{"compound": "La₄P₃F", "space_group": "#65", "system": "substitutional O on the P site (site 1 of 2), 1 out of 12", "method": "DFT-LDA", "DOS within ~0.4 eV of E_F [states/eV per atom]": 0.414}
{"compound": "cobalt monosilicide (CoSi)", "space_group": "#14", "system": "substitutional Mn on the Co site, 1 out of 16", "method": "BEEF-vdW", "DOS within ~0.4 eV of E_F [states/eV per atom]": 0.367, "spin polarization near E_F [%]": -12.04, "total spin magnetic moment of the cell [μ_B]": 1.167, "largest local magnetic moment (spin contribution) [μ_B]": 0.592}
{"compound": "Mg₆GaSn", "space_group": "#123", "system": "neutral C interstitial defect, periodic cell with 32 atoms", "method": "SCAN+rVV10", "DOS within ~0.4 eV of E_F [states/eV per atom]": 0.360}
{"compound": "WPt6Ag", "space_group": "P4/mmm", "method": "HSE12s", "DOS within ~0.4 eV of E_F [states/eV per atom]": 0.484}
{"compound": "Ta₂Mo₁₃", "space_group": "#2", "system": "neutral missing Mo atom (site 4 of 7), periodic cell with 30 atoms", "method": "r2SCAN+rVV10", "DOS within ~0.4 eV of E_F [states/eV per atom]": 0.587}
{"compound": "TiCu2Al", "space_group": "Fm-3m", "method": "r2SCAN-L", "DOS within ~0.4 eV of E_F [states/eV per atom]": 0.437}
{"compound": "Ag9Zn2Al", "space_group": "P4/mmm", "method": "HSE06 hybrid DFT", "DOS within ~0.4 eV of E_F [states/eV per atom]": 0.246}
{"compound": "α′-Ag₃In", "method": "DFT (PBEsol)", "DOS within ~0.4 eV of E_F [states/eV per atom]": 0.286}